Computed values

formula; symmetry; method; result
triclinic C₁₈H₃₂CuN₂O₈P₂; No. 2; r²SCAN+rVV10; "avg. Bader charge (N) -1.31 e; avg. Bader charge (H) 0.15 e; avg. Bader charge (Cu) 1.25 e; avg. Bader charge (C) 0.05 e; avg. Bader charge (P) 3.60 e; avg. Bader charge (O) -1.44 e"
monoclinic Si2 Sn1 Te6; No. 15; r²SCAN+rVV10; "avg. Bader charge (Sn) 0.71 e; avg. Bader charge (Si) 0.75 e; avg. Bader charge (Te) -0.37 e"
tetragonal intermetallic Y₂MgRu; No. 123; r2SCAN meta-GGA; "avg. Bader charge (Y) 1.36 e; avg. Bader charge (Mg) -0.44 e; avg. Bader charge (Ru) -2.28 e"
Ni5Ir3; P4/mmm; r2SCAN meta-GGA; "avg. Bader charge (Ni) 0.06 e; avg. Bader charge (Ir) -0.10 e"
Sr2GeO4; P21/c; r2SCAN meta-GGA; "avg. Bader charge (Sr) 1.63 e; avg. Bader charge (Ge) 2.36 e; avg. Bader charge (O) -1.41 e"
monoclinic calcium lanthanum telluride (CaLa₅Te₆); No. 12; r²SCAN+rVV10; "avg. Bader charge (Ca) 1.43 e; avg. Bader charge (La) 1.50 e; avg. Bader charge (Te) -1.49 e"
rhombohedral intermetallic BaNiIrGa; No. 160; r2SCAN meta-GGA; "avg. Bader charge (Ba) 1.25 e; avg. Bader charge (Ni) -0.19 e; avg. Bader charge (Ir) -1.23 e; avg. Bader charge (Ga) 0.17 e"
monoclinic ordered Cs₀.₅K₀.₅BeCl₃; No. 15; r²SCAN+rVV10; "avg. Bader charge (Cs) 0.89 e; avg. Bader charge (K) 0.88 e; avg. Bader charge (Be) 1.72 e; avg. Bader charge (Cl) -0.87 e"
tetragonal lanthanum iron aluminum germanide (La₂FeAl₄Ge₂); No. 139; r2SCAN meta-GGA; "avg. Bader charge (La) 1.27 e; avg. Bader charge (Fe) -3.41 e; avg. Bader charge (Al) 1.16 e; avg. Bader charge (Ge) -1.89 e"
ScRhSn; P-62m; r2SCAN meta-GGA; "avg. Bader charge (Sc) 1.58 e; avg. Bader charge (Rh) -1.40 e; avg. Bader charge (Sn) -0.18 e"
Zr2RhAu; P4/mmm; r2SCAN meta-GGA; "avg. Bader charge (Zr) 1.50 e; avg. Bader charge (Rh) -1.59 e; avg. Bader charge (Au) -1.41 e"
rhombohedral intermetallic Sc₄PdCu₂Zn; No. 166; r2SCAN meta-GGA; "avg. Bader charge (Sc) 1.51 e; avg. Bader charge (Pd) -1.94 e; avg. Bader charge (Cu) -1.38 e; avg. Bader charge (Zn) -1.35 e"
Ag7Te2Se2; Cm; r2SCAN meta-GGA; "avg. Bader charge (Ag) 0.23 e; avg. Bader charge (Te) -0.28 e; avg. Bader charge (Se) -0.52 e"
Hg2SnI2; Cmmm; r²SCAN+rVV10; "avg. Bader charge (Hg) 0.05 e; avg. Bader charge (Sn) 0.88 e; avg. Bader charge (I) -0.49 e"
monoclinic potassium silver nickel fluoride (K₃AgNi₂F₉); No. 12; r²SCAN+U; "avg. Bader charge (K) 0.90 e; avg. Bader charge (Ag) 1.22 e; avg. Bader charge (Ni) 1.50 e; avg. Bader charge (F) -0.77 e"
orthorhombic AmCm₃V₄O₁₆; No. 21; r2SCAN meta-GGA; "avg. Bader charge (Am) 2.23 e; mean net Bader charge per curium atom 2.23 e; avg. Bader charge (V) 2.26 e; avg. Bader charge (O) -1.12 e"
monoclinic rubidium promethium neptunium sulfide (Rb₂Pm₂NpS₆); No. 12; r²SCAN+rVV10; "avg. Bader charge (Rb) 0.82 e; avg. Bader charge (Pm) 1.95 e; avg. Bader charge (Np) 2.06 e; avg. Bader charge (S) -1.27 e"
orthorhombic yttrium rhodium telluride (Y₅Rh₂Te₂); No. 64; r²SCAN+rVV10; "avg. Bader charge (Y) 1.57 e; avg. Bader charge (Rh) -2.43 e; avg. Bader charge (Te) -1.50 e"
tetragonal intermetallic Y₂Pt₂In; No. 127; r2SCAN meta-GGA; "avg. Bader charge (Y) 1.75 e; avg. Bader charge (Pt) -1.65 e; avg. Bader charge (In) -0.21 e"
monoclinic intermetallic Sr₅Au₅Zn₂; No. 12; r2SCAN meta-GGA; "avg. Bader charge (Sr) 1.38 e; avg. Bader charge (Au) -1.32 e; avg. Bader charge (Zn) -0.15 e"
cubic ordered Ba₀.₅Sr₀.₅Pt₂; No. 216; r2SCAN meta-GGA; "avg. Bader charge (Ba) 1.22 e; avg. Bader charge (Sr) 1.40 e; avg. Bader charge (Pt) -0.66 e"
monoclinic Ba8 N2 S1; No. 12; r²SCAN+rVV10; "avg. Bader charge (Ba) 0.66 e; avg. Bader charge (N) -1.87 e; avg. Bader charge (S) -1.51 e"
cubic europium iron antimonide (EuFe₄Sb₁₂); No. 204; r2SCAN meta-GGA; "avg. Bader charge (Eu) 1.32 e; avg. Bader charge (Fe) 0.00 e; avg. Bader charge (Sb) -0.11 e"
orthorhombic Ge1 In2 Si1 Sr3; No. 44; r2SCAN meta-GGA; "avg. Bader charge (Sr) 1.35 e; avg. Bader charge (In) -0.56 e; avg. Bader charge (Ge) -1.47 e; avg. Bader charge (Si) -1.45 e"
trigonal potassium mercury zinc fluoride (KHgZnF₆); No. 163; r2SCAN meta-GGA; "avg. Bader charge (K) 0.92 e; avg. Bader charge (Hg) 1.52 e; avg. Bader charge (Zn) 1.57 e; avg. Bader charge (F) -0.67 e"
Mn4GaGeC2; P-6m2; r2SCAN meta-GGA; "avg. Bader charge (Mn) 0.86 e; avg. Bader charge (Ga) -0.28 e; avg. Bader charge (Ge) -0.45 e; avg. Bader charge (C) -1.36 e"
rhombohedral intermetallic Ti₇V₆; No. 166; r2SCAN meta-GGA; "avg. Bader charge (Ti) 0.63 e; avg. Bader charge (V) -0.74 e"
Nb14IrPd; Cmmm; r2SCAN meta-GGA; "avg. Bader charge (Nb) 0.22 e; avg. Bader charge (Ir) -1.83 e; avg. Bader charge (Pd) -1.23 e"
monoclinic H1 La1 S2; No. 11; r2SCAN meta-GGA; "avg. Bader charge (La) 1.96 e; avg. Bader charge (H) -0.01 e; avg. Bader charge (S) -0.98 e"
CoGa2Al6; Immm; r2SCAN meta-GGA; "avg. Bader charge (Co) -4.42 e; avg. Bader charge (Ga) -2.45 e; avg. Bader charge (Al) 1.56 e"
cubic zirconium platinum antimonide (Zr₃Pt₃Sb₄); No. 220; r2SCAN meta-GGA; "avg. Bader charge (Zr) 1.75 e; avg. Bader charge (Pt) -1.56 e; avg. Bader charge (Sb) -0.14 e"
tetragonal intermetallic Co₄PdAl₅; No. 123; r2SCAN meta-GGA; "avg. Bader charge (Co) -2.04 e; avg. Bader charge (Pd) -1.64 e; avg. Bader charge (Al) 1.96 e"